HSE06 hybrid DFT run on interstitial chlorine in amorphous indium zinc oxide (In:Zn = 1:5), at a site where it rests at charge -1 as a chloride ion, with Cl bonded to Zn at 2.44 Å, Zn at 2.57 Å, Zn at 2.76 Å, In at 2.76 Å, Fermi level at the conduction band minimum, against ½Cl2 (remark: a learned potential made the glass; not checked against measurements; one site in one model) finished: formation energy in charge state -1 = -0.19 eV
transition-state theory on r2SCAN+rVV10 run on a single Cu adatom at an A step (with a square microfacet), with Sn in every second site of its edge, of Cu(111) (remark: this method missed its lab check on barriers; the adatom is metastable, as it's lower once it enters or rearranges the surface; the added element's arrangement is assumed; the prefactor is assumed, and may be tenfold off; only a scale, as the barrier is under 3 kT) finished: terrace hopping rate per path at 25 °C = 1.8e+11 s⁻¹, terrace hopping rate per path at 100 °C = 3.2e+11 s⁻¹, terrace hopping rate per path at 250 °C = 6.2e+11 s⁻¹, terrace hopping rate per path at 400 °C = 8.9e+11 s⁻¹
optB86b-vdW on r2SCAN geometries run on Ti (space group P63/mmc), dissolved Ru (remark: the same calculation in r2SCAN missed its lab check) finished: activation energy for interstitial diffusion at equilibrium, referenced to the most stable site = 1.58 eV
PBE0-D3(BJ)//ωB97X-D3(BJ) run on the gas-phase abstraction Rh(EtCp)(CO)2 + F → Rh(cyclo[C(CH2CH2)CHCHCHCH])(CO)2 + HF (remark: the same calculation in ωB97M-V missed its lab check on transition metals' reaction enthalpies) finished: molar reaction enthalpy ΔrH at T = 298 K = -139.9 kJ/mol
r2SCAN molecular dynamics run on (100) surface of aluminum, initially bare, with 25.1 fluorine atoms added per square nanometer, recoil ejection of F from the surface, outermost F atom with 2 F-Al bonds to the surface, 9.64 eV recoil along the outward surface normal, 1.27 nm² cell, 0 K, single trajectory (remark: the fragment may still share charge with the slab where its flight was stopped) finished: fluorine height increase Δh at 5.58 fs = 0.54 Å, fluorine height increase Δh at 11.89 fs = 1.07 Å, fluorine height increase Δh at 18.01 fs = 1.51 Å, fluorine height increase Δh at 26.65 fs = 2.05 Å, fluorine height increase Δh at 36.89 fs = 2.58 Å
r2SCAN ΔSCF run on amorphous indium-zinc oxide (1:1 In:Zn), Zn atom (with a share of the trapped electrons; neighbours O at 1.98, 1.98 and 2.12 Å; nearest metal Zn at 2.50 Å; 2.16 Å from the defect) at an O vacancy holding one H (charge -1; as H on metal; the missing O was bonded to 1 In and 3 Zn; nearest metals Zn at 2.2 Å, Zn at 2.2 Å, Zn at 2.2 Å, In at 2.3 Å and Zn at 2.7 Å) (remark: not checked against measurements; a learned potential made the glass; it may ionize in a larger cell; metals trap two of the electrons, and in HSE06 such forms are almost never as stable as charge +1; without the cell's charged background, about 0.2 eV higher per unit of positive charge) finished: Zn 2p core-level binding energy shift relative to the Zn average in the defect-free film = 0.23 eV
optB88-vdW//rev-vdW-DF2 run on elementary step SiCl4* → SiCl3* + Cl* on the F-precovered (10.1 per nm²) Si-terminated RhSi(011) surface of MnP type, axes b < a < c, surface cell area 1.58 nm² (remark: the same calculation in rev-vdW-DF2 missed its lab check on clean surfaces' barriers; the layer has a lower arrangement that the search missed; the saddle has no imaginary mode on a rigid slab; the surface itself rearranges; counts from the reactant's rearranged layer; the top may be too high, as its layer is in a higher form than the reactant's; may include a further rebuilding of the surface; the saddle is mainly another motion than the bond's breaking) finished: apparent activation energy relative to the gas-phase reactant = 1.42 eV, ΔΔE_TS (covered − clean, each vs. gas phase) = 1.09 eV
PW6B95-D3(BJ)//ωB97X-D3(BJ) run on gas-phase addition of CH3OH onto Mo((CH3)3CN)2(N(CH3)2)2, yielding the adduct Mo((CH3)3CNH)((CH3)3CN)(N(CH3)2)2(CH3O) (remark: not checked against measurements) finished: 298 K activation enthalpy for the singlet channel measured from the separated-reactant asymptote = 43.2 kJ/mol
HSE06 hybrid DFT run on 3C-SiC (space group F-43m), C on Si's site next to interstitial H, 3C polytype, charge 0, spin 1/2, about C3v symmetry, nucleus: H with 1 C at 1.09 Å, part of the defect, 1.65 Å from the atom with the most spin finished: isotropic ¹H HFCC a_iso = -24.4 MHz, ¹H anisotropic hyperfine constant b (A∥ = a + 2b) = 19.0 MHz, Voronoi spin population of the atom = 0.042 electrons, site-projected net spin of s character (PAW sphere) = -0.005 electrons, site-projected net spin of p character (PAW sphere) = 0.008 electrons
optB86b-vdW run on bilayer of GaSe-type Ga2SSe (Se-Ga-Ga-S from the bottom) on PtSe2 sliding from AbC AccA to AbC BaaB stacking, site order bottom to top, uppercase = anion, coherently strained layers (remark: not checked against measurements; sensitive to the choice of valence shells) finished: interlayer binding energy (in AbC BaaB stacking) = 20.62 meV/Å², interlayer sliding barrier for sliding away from AbC BaaB stacking = 18.90 meV per unit cell, sliding barrier per area (out of AbC BaaB stacking) = 1.597 meV/Å², sliding barrier out of AbC AccA stacking = 16.22 meV per unit cell, peak interlayer shear stress (out of AbC BaaB stacking) = 365 MPa
r2SCAN meta-GGA run on C on Si's site with added H near the interface of nitrided SiO2 on the polar faces of 4H-SiC, 0.7 Å from interface 1 into the 4H-SiC, Si-face (0001) 4H-SiC in contact with nitrided SiO2 (remark: one site in one model; the passivant doesn't stay bonded at the defect; the same calculation in HSE06 missed its lab check) finished: Fermi level above the 4H-SiC VBM at which charge states +1 and 0 have equal formation energy = 1.14 eV, Fermi level above the 4H-SiC VBM at which charge states 0 and -1 have equal formation energy = 2.08 eV
r2SCAN on HSE06 geometries run on gallium(III) nitride (GaN), zinc–zinc complex (Zn_Ga–Zn_Ga), net charge 0, S = 1 spin state, roughly Cs-symmetric (remark: probably depends on the cell's size) finished: total spin-up minus spin-down population of the Ga atoms = -0.06 electrons, total spin-up minus spin-down population of the N atoms = 1.95 electrons, total spin-up minus spin-down population of the Zn atoms = 0.10 electrons
LAK on r2SCAN geometries run on amorphous indium-zinc oxide (5:1 In:Zn), H atom (neighbours In at 1.79 Å (which has 5 O), In at 2.24 Å (6 O); nearest O at 2.31 and 2.54 Å) at interstitial H (charge -1; as H on metal; nearest metals In at 1.8 Å, In at 2.2 Å, In at 2.8 Å, In at 3.0 Å and In at 3.3 Å) (remark: such values missed their lab check, which had only other elements; a learned potential made the glass; the structure isn't a minimum in HSE06; usually not the lowest form at this charge) finished: ²H quadrupole coupling constant C_Q = 0.045 MHz, η (EFG) = 0.43
r2SCAN meta-GGA run on boron arsenide (BAs) (space group No. 216), under (001)[100] shear, all other stress components relaxed (remark: on a k-mesh that may miss the band edges) finished: computed energy gap Eg at a shearing strain of 0% = 1.37 eV, computed energy gap Eg at a shearing strain of 1.4% = 1.29 eV, computed energy gap Eg at a shearing strain of 3.5% = 1.11 eV, computed energy gap Eg at a shearing strain of 7% = 0.61 eV, computed energy gap Eg at a shearing strain of 10.5% = 0.12 eV, computed energy gap Eg at a shearing strain of 14% = 0.00 eV
r2SCAN meta-GGA run on TaN (space group P-6m2), Au on Ta's site (remark: not checked against measurements) finished: heat of solution of gold (references: bulk Au and bulk Ta) = 5.97 eV
optB88-vdW//rev-vdW-DF2 run on reaction AlH(CH3)2* → AlH(CH3)* + CH3* on Al/Ni-terminated NiAl(110) precovered with 3.0 (EtCp) per nm², surface cell area 1.64 nm² (remark: the same calculation in rev-vdW-DF2 missed its lab check on clean surfaces' barriers; the saddle has no imaginary mode on a rigid slab; any barrier to entering the layer is left out) finished: apparent activation energy relative to the gas-phase reactant = -0.70 eV